DFT results

Crystal  Symmetry  Case  Method  Remark  Result
diamond cubic Si  Fd-3m  Te on Si's site next to a vacancy of Si, charge -1, spin 1/2, about Cs symmetry, nucleus: Te with 3 Si at 2.62 to 2.64 Å, part of the defect, 3.32 Å from the atom with the most spin  DD-PBE0 on HSE06 geometries  -  spin density integrated over the atom's Voronoi cell 0.019 electrons
4H-SiC  -  complex of a substitutional F impurity at the C site and the C vacancy (F_C–V_C), 4H polytype, charge 0, spin 1/2, on the quasi-cubic site of C and the quasi-cubic site of C, about C1 symmetry, nucleus: Si with 4 C at 1.87 to 1.89 Å, 2.9 Å from the atom with the most spin  r²SCAN on HSE06 geometries  -  spin density integrated over the atom's Voronoi cell 0.024 electrons
α-quartz SiO2  P3221  C on O's site next to P on Si's site, charge 0, spin 1/2, about C1 symmetry, nucleus: Si with 3 O at 1.62 to 1.63 Å and 1 C at 1.77 Å, 1.77 Å from the atom with the most spin  HSE06  -  spin density integrated over the atom's Voronoi cell 0.022 electrons; site-projected net spin of s character (PAW sphere) -0.005 electrons; integrated p spin density inside the atomic PAW sphere -0.003 electrons; atomic d spin population ρ_d (PAW sphere) 0.010 electrons
m-HfO₂  -  complex of a substitutional Al impurity at the Hf site and a H interstitial defect (Al_Hf–Hᵢ), charge -1, spin 1/2, about C1 symmetry, nucleus: Hf with 7 O at 2.05 to 2.24 Å, 3.43 Å from the atom with the most spin  DD-PBE0 on HSE06 geometries  this charge is never the stable one  spin density integrated over the atom's Voronoi cell 0.030 electrons
β-Si₃N₄  -  substitutional S impurity at the N site (S_N), charge -2, spin 1/2, on the N site with 3 Si at a mean 1.74 Å, about C1 symmetry, nucleus: Si with 4 N at 1.69 to 1.75 Å, 5.46 Å from the atom with the most spin  PBEsol on HSE06 geometries  this charge is never the stable one  spin density integrated over the atom's Voronoi cell 0.006 electrons